Compound, Space group, System, Functional, Remark, Result
gas-phase reaction InH2(NHMe) → InH3 + HN=CH2, -, -, transition-state theory on ωB97M-V//PBE0-D3(BJ), not checked against measurements, log10 of the high-pressure rate constant in s⁻¹ (200 °C) -3.2; log10 of the high-pressure rate constant in s⁻¹ (300 °C) -0.4; log10 of the high-pressure rate constant in s⁻¹ (400 °C) 1.6
process ZrCl(OH)3(g) + e⁻ → Zr(OH)3(g) + Cl⁺(g) + 2e⁻, -, -, CCSD(T)//ωB97X-D3(BJ), not checked against measurements, thermochemical threshold energy at 0 K 18.03 eV
bare Cu(111) slab, -, "reaction CH3S* + H2O → MeSH + OH* at a full inhibitor layer of methanethiol (bound by MeSH → CH3S* + ½ H2; 6.1 per nm²), supercell area of 1.48 nm²", r²SCAN+rVV10, -, "H-S distance at the transition state (a bond that the reaction forms) 1.45 Å; O-H distance at the transition state (a bond that the reaction breaks) 1.39 Å; S-Cu distance at the transition state (a bond that the reaction breaks, shorter of two) 2.45 Å; S-Cu distance at the transition state (a bond that the reaction breaks, longer of two) 3.58 Å; lower bound on the transition state's imaginary frequency 155 cm-1; zero-point correction to the transition-state energy (relative to the separated reactants) -0.03 eV"
the gas-phase dissociative ionization e⁻ + WF2(OH) → WF(OH) + F⁺ + 2 e⁻, -, -, ωB97M-V//ωB97X-D3(BJ), not checked against measurements; a ground state's spin is unsure, thermochemical threshold energy at 0 K 22.61 eV
ZnInGaO4, R3m, "point defect B_Ga, atoms exchanged with reservoirs of the pure elements", hybrid DFT (HSE06), not checked against measurements, formation energy with Fermi level in mid gap 0.74 eV; most stable charge with Fermi level in mid gap 0.00 e; formation energy with Fermi level at valence band top (charge +2) -1.00 eV; formation energy with Fermi level at valence band top (charge +1) -0.31 eV; formation energy with Fermi level at valence band top (charge 0) 0.74 eV
SrPtIn, Pnma, "at the r2SCAN equilibrium geometry, lattice constants ordered b < a < c", r²SCAN + Boltzmann transport with a constant mean free path, not checked against measurements, "transverse orbital magnetoresistance Δρ/ρ (averaged over three axes, with field times mean free path at 100 T nm) 2.7 %; transverse orbital magnetoresistance Δρ/ρ (averaged over three axes, with field times mean free path at 1000 T nm) 63 %; longitudinal orbital magnetoresistance Δρ/ρ (averaged over three axes, with field times mean free path at 100 T nm) 1.4 %; longitudinal orbital magnetoresistance Δρ/ρ (averaged over three axes, with field times mean free path at 1000 T nm) 24 %"
polar orthorhombic Hf0.5Zr0.5O2 (space group 29) with a cation-site Ti fraction of 6.25%, -, "film orientation (001), biaxial strain -2%, one Hf15Zr15Ti2O64 SQS, switching path: uniform, via Pbcm, oxygen through the cation planes", r²SCAN+rVV10, -, mean travel of the anions relative to the cations 0.671 Å; effective charge of an anion over its travel -1.97 e
Mo(110) (clean surface), -, "surface Mo atom (bonded to 10 Mo, and to S of the adsorbate; level with the adsorbate-free surface's top heavy atom; one of 3 alike) beside reacted SOCl2 (split into S (on Mo), O (on Mo) and 2 × Cl (on Mo)), θ = 0.89 nm⁻²", r²SCAN+rVV10, other products may be lower, shortest bond length Mo-Mo 2.65 Å; longest bond length Mo-Mo 3.30 Å; bond length Mo-S (to the adsorbate) 2.40 Å
the gas-phase ion-pair formation e⁻ + WOCl4(SMe2) → WOCl4⁻ + Me2S⁺ + e⁻, -, -, ωB97M-V//ωB97X-D3(BJ), not checked against measurements, thermochemical threshold energy at 0 K 5.45 eV
gaseous GaMe(AsH3), -, name: (arsine)(methyl)gallium, ωB97M-V without VV10//ωB97X-D3(BJ), -, dipole moment 1.36 D
single Ir adatom on Ir(111) with 25% of the surface-layer atoms replaced by In, -, -, r²SCAN+rVV10, not checked against measurements; the added element's arrangement is assumed, hopping diffusion barrier in the easiest direction 0.995 eV; barrier for exchange with a surface atom 1.184 eV
elementary step AlHF2* → AlF2* + H* at the Al/Rh-terminated (110) surface of RhAl, -, -, harmonic transition-state theory on RPBE//rev-vdW-DF2, -, "log10 of the forward rate constant in s⁻¹ (200 °C) 13.0; log10 of the forward rate constant in s⁻¹ (300 °C) 13.1; log10 of the forward rate constant in s⁻¹ (400 °C) 13.1; log10 of the backward rate constant in s⁻¹ (300 °C, per site at unit coverages) 12.8; log10 of the reaction probability per collision from the gas (300 °C) 0.0"
gas-phase reaction GaCl2(OiPr) → GaCl(OiPr) + Cl, -, -, CCSD(T)//PBE0-D3(BJ), not checked against measurements, bond dissociation enthalpy at 298 K 412.9 kJ/mol
acidic hydrolysis of Si(CH3)3-OSi(CH3)3 at the Si-O bond by H3O⁺ in aqueous solution, -, "direct mechanism with no adduct intermediate, 3 additional explicit waters, etchant concentration 1 mol/L", ωB97M-V/SMD//B3LYP-D4, "this method missed its lab check; the change with temperature is unreliable; a structure keeps a stray imaginary mode; probably too high, as the hydronium must stay beside the bond", "Gibbs energy barrier at 80 °C (largest rise from the reactants or any minimum reached first) 92.4 kJ/mol; log10 of the Eyring rate per bond in s⁻¹ (80 °C, 1 mol/L of etchant) -0.8; Gibbs energy barrier at 160 °C (largest rise from the reactants or any minimum reached first) 105.2 kJ/mol; log10 of the Eyring rate per bond in s⁻¹ (160 °C, 1 mol/L of etchant) 0.3"
In2O3 (Ia-3) with Hf on 6.25% of the In sites (1.9×10²¹ cm⁻³), -, "periodic array of neutral dopants, site beside 6 O, at the undoped r2SCAN lattice, site symmetry 2, no spin-orbit coupling", LAK on r²SCAN geometries, "not checked against measurements; another form is close in energy, and other methods may prefer it", "band velocity relative to the undoped band's (corrected for the array's band folding, at the Fermi surface) 0.96; spectral weight kept by the unfolded band (at the Fermi surface) 95 %; share of the band on Hf (at the Fermi surface) 1.9 %; share of the band on the replaced atom before doping (at the Fermi surface) 3.4 %"
amorphous Al2O3 with 7.2 OH per nm², -, "MoF6 adsorbed on a full inhibitor layer of butylphosphonic acid (bound by BuPO3H2 + OH* → PC4H10O3* + H2O; 5.4 per nm²), less one molecule per cell,, 1.11 nm² cell", r²SCAN+rVV10, one patch of a glass that a learned potential made; the reference layer relaxed to a lower form; the slab has a lower form, shortest distance from the molecule's F to an inhibitor's H 2.23 Å; height of the precursor's Mo above the undisturbed layer's top heavy atom -2.2 Å; net Bader charge of the adsorbed molecule -0.08 e